Simulation summary

a-HfO2 on monolayer WSe2, Se vacancy with added 2 F (charge 0; 1.3 Å into the monolayer WSe2 from the interface; nearest its centre are F at 1.0 Å, F at 1.4 Å and W at 2.6 Å) in a stack by PBEsol on HSE06+D3(BJ) geometries (remark: atoms' shifts narrowly missed their lab check; one small model of the interface) => defect-induced initial-state Se 3d core-level shift for one atom 3.7 Å from the defect center 0.21 eV, defect-induced initial-state W 4f core-level shift for one atom 4.0 Å from the defect center 0.17 eV, defect-induced initial-state O 1s core-level shift for one atom 4.1 Å from the defect center -0.23 eV, defect-induced initial-state O 1s core-level shift for one atom 4.2 Å from the defect center -0.28 eV, defect-induced initial-state W 4f core-level shift for one atom 4.4 Å from the defect center 0.16 eV, defect-induced initial-state W 4f core-level shift for one atom 4.5 Å from the defect center 0.18 eV